Calculated properties

rhombohedral ZnSiN2 (#166) | PBEsol+D3(BJ) (remark: doubtful: it includes the strain energy of another functional's geometry) | formation energy -0.59 eV per atom
monoclinic SnCaSr2Te4 (#10) | mTASK | calculated band gap 2.76 eV
orthorhombic GaAu3Ba2 (#25) | MS0 | formation energy -0.75 eV per atom
Cu2InBSe4 (I-4) | HSE06 | electron effective mass 0.14 electron masses
monoclinic Zn3PbTeSe2S (#6) | r²SCAN+SOC | electron effective mass 0.36 electron masses
orthorhombic BrCl (#63), +0.5% biaxial strain in the (100) plane | PBEsol+D4 (remark: doubtful: it relaxed to a cell whose proportions differ from the given one's by over 8%) | lowest optical phonon at the zone centre (negative if imaginary) 45.25 cm⁻¹
tetragonal In2MgTe4 (#111) | PBEsol | volume 34.6 Å³ per atom
Pt2NiGe (Fmmm) | HSE06 | formation energy -0.42 eV per atom
Ir10NiAg (I4/mmm) | PBEsol | volume 14.0 Å³ per atom
half-Heusler IrZrAs (#216) | MS0 | volume 18.8 Å³ per atom
tetragonal Pt2FeMg (#123) | r2SCAN | magnetic moment 0.94 μB per atom
Au2AgIn2Sn (P-4m2), -2.25% biaxial strain in the (001) plane | PET-OMAD-S (machine-learned potential) | volume 22.4 Å³ per atom
orthorhombic ZnHg3SeTe3 (#25), +0.8% biaxial strain in the (001) plane | GAM | volume 35.9 Å³ per atom
Al3InS6 (Cm), +2% biaxial strain in the (001) plane | PBEsol | energy relative to the unstrained cell 4.279 meV/atom | mean in-plane stress, positive in tension 1.328 GPa
trigonal Cd6Se3Te2S (#157) | PET-MAD-S 1.6 (machine-learned potential) | shear modulus (Hill average) 13.86 GPa | Young's modulus (Hill average) 37.73 GPa | highest zone-centre vibration of the computed cell 260.4 cm⁻¹ | energy of mixing from Cd2SeTe and Cd2SeS in the P3m1 structure -2.417 meV/atom | Poisson's ratio (Hill average) 0.361 | longitudinal speed of sound in a polycrystal 3.409 km/s
tetragonal InCoSc2 (#123), -1.5% biaxial strain in the (100) plane, other dimensions held | r2SCAN | lowest optical phonon at the zone centre (negative if imaginary) 127.7 cm⁻¹
trigonal InAg2PdCo (#156), +2.4% biaxial strain in the (0001) plane, other dimensions held | r2SCAN | magnetic moment 0.43 μB per atom
tetragonal NiTa (#129), on the lattice of TaPd | r2SCAN | density of states within about 0.2 eV of the Fermi level 0.556 states/eV per atom | mean Fermi velocity 4.172 10⁵ m/s | Drude plasma energy (mean over directions) 4.350 eV | Drude plasma energy (in the basal plane) 4.798 eV | Drude plasma energy (along c) 3.276 eV | resistivity times mean free path, ρλ (mean over directions) 11.87 10⁻¹⁶ Ω m²
ScTiNi4Al2 (P4/mmm) | r2SCAN | volume 13.0 Å³ per atom
trigonal Hg5CdTe6 (#156), +1.6% uniaxial strain along [0001], other dimensions held | Stillinger-Weber (force field) | energy relative to the unstrained cell 1.776 meV/atom | uniaxial stress, positive in tension 1.050 GPa
tetragonal SnCdNaKS4 (#82) | r2SCAN | calculated smallest direct gap 2.474 eV
monoclinic KCsGe2F6 (#6) | HSE06 | calculated smallest direct gap 5.010 eV
tetragonal Mg5SeTe4 (#119), -3% biaxial strain in the (001) plane, other dimensions held | r2SCAN | lowest optical phonon at the zone centre (negative if imaginary) 37.00 cm⁻¹ | mean electronic relative permittivity 4.896 | long-wavelength refractive index (mean over directions) 2.213 | birefringence (extraordinary less ordinary index) 0.012
NbPt2S5Se (P3m1) | GFN1-xTB (tight binding) (remark: doubtful: it relaxed to a cell whose proportions differ from the given one's by over 8%) | lowest optical phonon at the zone centre (negative if imaginary) -102.5 cm⁻¹